rigid-ion Morse (force field) run on SrCaTi2SnO8 (Cm) (remark: doubtful: the cell and its end members may not have kept one structure) finished: energy relative to the composition-weighted average of Ca2Ti2SnO8 and Sr2Ti2SnO8 in their C2/m forms = 9.202 meV atom⁻¹